CuCrTe2 (P-3m1) / rSCAN / total magnetic moment per atom: 0.77 μB/atom
FeAu2Cu (C2/m, monoclinic), at a pressure of 3 GPa / PBEsol / total magnetic moment per atom: 0.74 μB/atom
MnCr2S4 (C2/m, monoclinic), uniaxial [010] strain of +2.4% / revTPSS / total magnetic moment per atom: 0.14 μB/atom [expt.: unstrained MnCr2S4 (spinel, Fd-3m): saturation moment per atom 0.186 μB (low temperature, canted Mn sublattice)]
SnMoO4 (Cmmm, orthorhombic), +1.5% biaxial strain parallel to (001), zero out-of-plane strain / PBE / total magnetic moment per atom: 0.32 μB/atom
BiVSe4 (P3m1, trigonal) / PBE+D3(BJ) / total magnetic moment per atom: 0.18 μB/atom
half-Heusler MnPdSb / WC+SOC / total magnetic moment per atom: 1.35 μB/atom [expt.: saturation moment per atom 1.32 μB (C1b)]
Fe2AsI (P-6m2, hexagonal), lattice fixed to that of Fe2AsBr / PBEsol / total magnetic moment per atom: 0.85 μB/atom
FeVO3F (Cmc2_1, orthorhombic) / PBE+U / total magnetic moment per atom: 0.00 μB/atom